compound  symmetry  case  theory  result
VNbTi₂O₈  Immm, orthorhombic  -  r²SCAN0  computed HOMO-LUMO gap 3.377 eV; maximum atom-resolved spin moment 1.647 μB
HgCdMg₂Te₄  P3m1, trigonal  Ga_Hg, substitution level 1/4  HSE06 hybrid DFT  computed HOMO-LUMO gap 0.000 eV